Calculated properties

compound, symmetry, functional, remark, m_h* (harmonic average over directions) [m_e]
AgYF₄, "P4/mmm, #123", DFT-LDA, doubtful, 6.046